compound & system & method & remark & minimum Hf-Ru distance between adsorbate Hf and surface Ru [Å] \\
\hline
Hf(OiPr)4 adsorbed on Ru(0001), with a quarter layer of O in hcp hollows (2×2) & coverage 0.57 per nm², intact & rev-vdW-DF2 & - & 2.80 \\
Hf(NMe2)4 adsorbed on bare RuO2(110) & coverage 0.85 per nm², intact & rev-vdW-DF2 & partly dissociated, with a bond stretched by over 18%; at best metastable, as a reacted form is lower in r2SCAN+rVV10 & 2.70 \\